DFT results

We ran DFT (LDA) on orthorhombic PbGeSi2O8 [Immm] and found that its E_f is -2.2 eV per atom.